First-principles data

| compound | space group | system | method | remark | result |
|---|---|---|---|---|---|
| gaseous Mo(O2CH) | - | name: (formato)molybdenum | B2GP-PLYP-D3(BJ)//ωB97X-D3(BJ) | not checked against measurements; a ground state's spin is unsure | electron affinity (adiabatic) 0.96 eV; negative-ion vertical detachment energy 1.44 eV |
| AlH2(N(CH3)3)* → AlH(N(CH3)3)* + H* on W(110) | - | - | rev-vdW-DF2 | - | Al-H bond length in the transition state (breaking bond) 1.97 Å; magnitude of the TS imaginary frequency with the slab atoms held fixed 209 1/cm; q_ads(TS), net Bader charge 0.25 e; ZPE correction to the forward barrier -0.07 eV |
| InP | F-43m | substitutional Be on the In site at the In-core 30° Shockley partial, Burgers vector 1/6⟨112⟩, line along ⟨110⟩, glide plane (111), core structure: glide set, with its core atoms paired along the line, one defect per 16.7 Å of line | HSE06 on r2SCAN geometries | the same calculation in r2SCAN missed its lab check in Si; includes the potential of a charged line, which depends on the cell | E_bind to the dislocation, positive when bound, EF at 65% of Eg from the valence band maximum, q_core = +1 and q_bulk = -1 0.85 eV; binding energy to the dislocation in charge state -1 (positive = attractive) 0.01 eV |
| gaseous Hf(NMe2)2(OEt) | - | name: bis(dimethylamido)(ethoxo)hafnium | ωB97M-V//ωB97X-D3(BJ) | - | proportion of Hf 5d character in the extra electron's orbital in the optimised anion structure 44 %; proportion of Hf 6s character in the extra electron's orbital in the optimised anion structure 42 %; added-electron orbital character not attributable to occupied free-atom shells (geometry-optimized anion) 8 %; rms radius of the added electron's orbital at the anion equilibrium geometry 2.4 Å |
| perovskite-phase SrHfO3 with 1 scandium and 1 tantalum co-substituted for hafnium in every 8 formula units | - | lowest arrangement found, stress-free, space group P-1, pseudocubic axes a ≤ b ≤ c, single domain at 0 K and fixed strain | LDA | the same calculation in r2SCAN+rVV10 missed its lab check | directionally averaged static relative permittivity εr 30.0; static εr (E ∥ a) 29.8; zero-frequency dielectric constant for E ∥ b 30.3; static permittivity εc 29.7 |
| polar o-phase (Pca21) Hf0.5Zr0.5O2(001) with RuAl(110) top and bottom contacts shorted together | - | 8 cation planes in the ordered alloy film, lattice mismatch taken up by straining the CsCl-type RuAl, sharp-interface monodomain model, polarization relative to the cubic fluorite parent | r2SCAN+rVV10 | the same calculation in HSE06 missed its lab check | conduction-band offset from the electrode Fermi level (P away from the interface) 1.70 eV; electron SBH at the interface on the head side of the polarization vector 1.57 eV; depth of the valence-band maximum below the electrode Fermi level (P away from the interface) 2.91 eV; p-type Schottky barrier with polarisation pointing towards the interface 3.05 eV |
| reaction IrCl3* + Si* → IrCl2* + SiCl* on Si-terminated IrSi(011) (axes b < a < c) | - | - | harmonic transition-state theory on optB88-vdW//rev-vdW-DF2 | the same calculation in rev-vdW-DF2 missed its lab check on barriers; the surface itself rearranges; a lower path, on which other bonds change too, may exist; the path may not begin at the reactant's pose | log10 of the reverse rate constant in s⁻¹ at 300 °C, per site at unit coverages 4.5 |
| NH2/NH-terminated β-Si3N4(0001) (6.0 NH2 nm⁻², 6.0 NH nm⁻²) | - | band of the symmetric N-H stretch of weakly hydrogen-bonded NH2 bonded to Si (one mode per cell) at the reacting site after the step N-H* + SiH3(NiPr2) → N-SiH3* + HNiPr2, 1.5 nm² surface cell | r2SCAN+rVV10 | such values missed their lab check in r2SCAN+rVV10; the product may have lower forms; rough for a hydrogen-bonded group | ν_anh (Morse estimate) 3341 1/cm |
| amorphous In-Ga-Zn oxide (In:Ga:Zn = 5:1:6) | - | Zn atom (bonded to 4 O; 3.79 Å from the defect) at interstitial H (charge -1; as H on metal; nearest metals In at 2.1 Å, In at 2.2 Å, In at 2.2 Å, In at 2.9 Å and Zn at 2.9 Å) | r2SCAN | such values missed their lab check; a learned potential made the glass; usually not the lowest form at this charge | QCC C_Q for Zn-67 16.6 MHz; quadrupolar asymmetry 0.42 |
| Si0.5Ge0.5(100)-(2×1) with one H per dimer atom, after adsorption of 0.8 HCl per nm² | - | 1.23 nm² supercell | HSE06//r2SCAN+rVV10 | a rebuilt layer, which a real surface needn't reach; one random arrangement of the alloy; r2SCAN+rVV10 missed its lab check on level shifts | E_VBM − E_vac of the slab -5.47 eV; lowest unoccupied state of the slab, referenced to the vacuum level -3.58 eV |
| interstitial oxygen in amorphous indium zinc oxide (In:Zn = 1:3) | - | at a site where it rests at charge 0 as a peroxide ion, with O bonded to Zn at 2.08 Å, In at 2.27 Å, and O bonded to Zn at 2.02 Å, Zn at 2.02 Å, Zn at 2.05 Å, Fermi level at the conduction band minimum, against ½O2 | HSE06 | a learned potential made the glass; not checked against measurements, and a related check on crystals missed; one site in one model | formation energy in charge state 0 1.01 eV |
| clean (111) surface of copper | - | reaction SiH3(NiPr2) → SiH2(NiPr2)* + H* (SiH3(NiPr2) = (diisopropylamino)silane) at a full inhibitor layer of aniline (bound by aniline → C6H6N* + ½ H2; 5.4 per nm²), less one molecule per cell,, A = 1.48 nm², P = 10 Pa | transition-state theory on r2SCAN+rVV10 | not checked against measurements; assumes that the H is carried off; from a constrained structure, not a true saddle; with estimated vibrations | log10 of the net rate per site in s⁻¹ at 150 °C, ignoring competing reactions -21.8; log10 of the net rate per site in s⁻¹ at 250 °C, ignoring competing reactions -17.9; log10 of the net rate per site in s⁻¹ at 350 °C, ignoring competing reactions -15.2 |
| gas-phase reaction Si(OCH3)3(CH2CH2CH3) + cyclo[OSiH2OSiH2] → Si(OCH3)2(CH2CH2CH3)(OSiH2OSiH2OCH3) | - | second reactant: a molecular model of a siloxane ring of two Si; surface modeled: silica | r2SCAN-D4//ωB97X-D3(BJ) | not checked against measurements | enthalpy of reaction at 298 K -162.4 kJ mol⁻¹ |
| amorphous In-Ga oxide (In:Ga = 3:1) | - | O atom (bonded to 3 In and 1 Ga; 2.91 Å from the defect) (the lower in coupling of 2 such) at an O vacancy holding one H (charge +1; as H on metal; the missing O was bonded to 3 In and 1 Ga; nearest metals In at 2.0 Å, In at 2.2 Å, In at 2.3 Å, Ga at 2.9 Å and In at 3.7 Å) | LAK on r2SCAN geometries | such values missed their lab check; a learned potential made the glass | nuclear quadrupole coupling constant C_Q of ¹⁷O 2.45 MHz |
| clean (110) surface of molybdenum | - | reaction Ru(dmpd)2 → C14H21Ru* + H* (by C-H scission; Ru(dmpd)2 = bis(2,4-dimethylpentadienyl)ruthenium), surface cell area 1.12 nm² | r2SCAN+rVV10 | - | QTAIM charge of the reacting Mo atom at the transition state 0.30 e; QTAIM charge of the reacting C atom at the transition state -0.60 e; QTAIM charge of the reacting H atom at the transition state -0.16 e |
| vacuum-separated ZrO2 (001) slab containing 7 cation planes and constructed from the non-centrosymmetric orthorhombic structure (space group Pca2_1) | - | bare slab, polar direction along c, face labels follow the polarization of the bulk-truncated structure | r2SCAN+rVV10 | not checked against measurements; the film left that phase as it relaxed, and what it became depends on the search | avg. bond length (cation layer no. 1 from the +P surface) 2.049 Å; avg. bond length (cation layer no. 2 from the +P surface) 2.103 Å; avg. bond length (cation layer no. 3 from the +P surface) 2.133 Å; avg. bond length (cation layer no. 4 from the +P surface) 2.136 Å; avg. bond length (cation layer no. 5 from the +P surface) 2.135 Å; avg. bond length (cation layer no. 6 from the +P surface) 2.127 Å |
| Cu_3 cluster supported on a WSe2 monolayer | - | no chemical reaction with the support | rev-vdW-DF2 | the same calculation in r2SCAN+rVV10 missed its lab check | energy of the heaped or upright form less the flat-lying form -0.23 eV |
| OH-covered a-SiO2 with 4.1 OH sites per nm² | - | reaction O-H* + SiH2I2 → O-SiHI2* + H2 (first ligand exchange), cell area 1.45 nm² | RPBE//r2SCAN+rVV10 | not checked against measurements; one patch of a glass that a learned potential made | reactant adsorption energy (negative if bound) 0.21 eV; reaction energy from separated reactants to separated products -0.42 eV; energy of the separated products relative to the separated reactants for the best site identified -0.62 eV; energy of the adsorbed products relative to the separated reactants, prior to desorption -0.43 eV; ΔE for desorption of the volatile product 0.00 eV |
| cleavage of hydrogen from surface-bound CH3CHCH2, with CH3CHCH and H both staying adsorbed, on CoSi2(111) terminated by silicon | - | - | rev-vdW-DF2 | the saddle has no imaginary mode on a rigid slab | C-H bond length in the transition state (breaking bond) 2.02 Å; q_ads(TS), net Bader charge -1.48 e; ZPE correction to the forward barrier -0.10 eV |
| TiSi2(131) surface step SiBrCl(ad) → SiBr(ad) + Cl(ad) (Strukturbericht C54, Si/Ti-terminated, cell edges a < b < c) | - | - | rev-vdW-DF2 | this method missed its lab check; the top lies below the separated reactants or products | activation energy (Ea) relative to the adsorbed reactant state 0.01 eV |
| InGaZnO4 (amorphous, quench rate = 270 K/ps) | - | O atom (bonded to 1 In, 1 Ga and 1 Zn; 2.79 Å from the defect) at interstitial H (charge -1; as H on metal; nearest metals Zn at 1.6 Å, In at 2.1 Å, Ga at 2.3 Å, Ga at 2.9 Å and Ga at 3.0 Å) | r2SCAN | such values missed their lab check; a learned potential made the glass; usually not the lowest form at this charge | nuclear quadrupole coupling constant C_Q of ¹⁷O 3.81 MHz; quadrupolar asymmetry 0.53 |
| clean Cu(111) compared with amorphous HfO2 with an OH density of 6.7 nm⁻² | - | initial uptake of methoxo(methyl)bis(methylcyclopentadienyl)hafnium after the inhibitor 3-hexyne (100 Pa; a layer with a one-molecule gap in each cell wherever it stays), p_precursor = 10 Pa | transition-state theory on optB88-vdW//r2SCAN+rVV10 (no better than guessing on published processes) | r2SCAN+rVV10 missed its lab check on sticking probabilities; first steps on ideal surfaces, not a film's selectivity; one patch of a glass that a learned potential made; the limits are for a further step that takes 1 s or no time; this approach missed its lab check on selectivity; uptake on HfO2 may be too low | lower limit of the common logarithm of the Cu(111)-to-HfO2 uptake-rate ratio at 150 °C -10.3; lower limit of the common logarithm of the Cu(111)-to-HfO2 uptake-rate ratio at 250 °C -9.7; lower limit of the common logarithm of the Cu(111)-to-HfO2 uptake-rate ratio at 350 °C -6.5; upper bound of log_10(r_Cu(111)/r_HfO2), r = uptake rate, at 150 °C -1.0; upper bound of log_10(r_Cu(111)/r_HfO2), r = uptake rate, at 250 °C -0.9; upper bound of log_10(r_Cu(111)/r_HfO2), r = uptake rate, at 350 °C -0.9 |
| decomposition of surface-bound CH2NC(CH3)NC to surface-bound CHNC(CH3)NC and hydrogen adatom on Ir(111) | - | - | rev-vdW-DF2 | this method missed its lab check | activation energy (Ea) relative to the adsorbed reactant state 0.48 eV |
| dimer-reconstructed Si(100)-(2×1) surface with each dimer atom capped by one Cl | - | etch step (*Si)SiCl3 → *SiCl + SiCl2(g) (SiCl2 leaving; once the site has reacted with 2 HCl), 1.18 nm² supercell | ωB97M-V//r2SCAN+rVV10 | not checked against measurements; includes the strain of a crowded layer | energy change of the surface reaction up to the adsorbed products, without desorption 0.84 eV |
| gas-phase reaction SiMe3(OMe) + HF → SiMe3F + MeOH | - | - | transition-state theory on r2SCAN-D4//PBE0-D3(BJ) | not checked against measurements; the barrier from the reactants' complex may be much higher | base-10 logarithm of the per-molecule reaction rate in s⁻¹ at 200 °C and p(co-reactant) = 100 Pa -4.6; base-10 logarithm of the per-molecule reaction rate in s⁻¹ at 300 °C and p(co-reactant) = 100 Pa -3.4; base-10 logarithm of the per-molecule reaction rate in s⁻¹ at 400 °C and p(co-reactant) = 100 Pa -2.5 |
| reactant complex of the gas-phase reaction Al(CH3CH(CH3)O)(CH3)2 + SiH3NHSiH3 → Al(CH3CH(CH3)O)(N(SiH3)2)(CH3) + CH4 | - | singlet; second reactant: a molecular model of an imide bridge; surface modeled: silicon nitride | PBE0-D3(BJ)//ωB97X-D3(BJ) | not checked against measurements | enthalpy change from the free reactants at 298 K -83.0 kJ mol⁻¹ |
| diamond (C) | - | silicon at an interstitial site, charge q = 0, 2S = 2, n_def = 1×10²⁰ cm⁻³ | PBEsol (partly with r2SCAN force constants) + T-matrix and Boltzmann transport | the same calculation in r2SCAN missed its lab check; leaves out scattering by the defect's spin or reorientation; from a small supercell, whose images affect the defect strongly | lattice thermal conductivity (LTC) at T = 200 K 1130 W/m·K; lattice thermal conductivity (LTC) at T = 400 K 453 W/m·K; lattice thermal conductivity (LTC) at T = 600 K 371 W/m·K |
| clean monoclinic HfO2(-111) surface | - | N atom (in C3H10NSi; bonded to H and Si, and to Hf of the surface) of reacted SiMe3(NHSiMe3) (split into C3H9Si (on O) and C3H10NSi (on Hf)), coverage = 0.76/nm2 | PBEsol ΔSCF on r2SCAN+rVV10 geometries | its lab check passed, but had no case like this; other products may be lower | N 1s XPS binding energy referred to the vacuum level of the surface before adsorption and calibrated to a single measured peak 401.83 eV |
| dissociation of Al(N(CH3)2)(Me-amd)* into Al(Me-amd)* and N(CH3)2* on Al/Co-terminated CoAl(110) | - | Me-amd: N,N'-dimethylacetamidinate | optB88-vdW//rev-vdW-DF2 | this method puts whole depositions too far uphill | reaction energy at infinite separation of the adsorbed species 0.38 eV |
| SnO2 (P42/mnm) with H on 3.12% of the O sites (1.7×10²¹ cm⁻³) | - | periodic array of neutral dopants, at the undoped r2SCAN lattice | r2SCAN | the same calculation in HSE06 missed its lab check | SOC-induced change in the optical effective mass (undoped host, rigid-band approximation, same electron concentration) 0.0 % |
| acid hydrolysis of the Sn–O bond in the SnO2 cluster model Sn(OH)3-OSn(OH)3 by aqueous H3O⁺ | - | hydrolytic pathway, 1 M etchant, 2 added explicit waters | ωB97M-V/SMD//B3LYP-D4 | this method missed its lab check; includes the metal's uptake of water; the metal may hold too few waters; forms with a further bridge, which can be much lower, were left out | ΔG(separated reactants → reactant complex) at 25 °C -83.7 kJ mol⁻¹; free energy change from the separate reactants to the Sn-O bond-breaking transition state at 25 °C -28.7 kJ mol⁻¹; ΔG of the product complex vs. separated reactants (25 °C) -34.9 kJ mol⁻¹ |
| the aqueous oxidation of the Ge-H bond of GeF3-H by peracetic acid | - | 3 further explicit waters, etchant at 1 mol/L, multistep oxidation | r2SCAN-D4/SMD//B3LYP-D4 | this method missed its lab check; the change with temperature is unreliable; ωB97M-V's barriers for Ge and SiGe are far above those from measured etch rates | log10 of the per-bond transition state theory rate in s⁻¹ at 80 °C in 1 M etchant 4.2 |